First-principles data

HSE06+SOC gives mobile holes (h⁺) in BaAu2S2 in I4_1/amd a Seebeck coefficient at 300 K (doping 1e+18 per cm³) of 552 μV/K, a Seebeck coefficient at 300 K (doping 1e+19 per cm³) of 357 μV/K, a Seebeck coefficient at 300 K (doping 1e+20 per cm³) of 181 μV/K and a Seebeck coefficient at 300 K (doping 1e+21 per cm³) of 49 μV/K.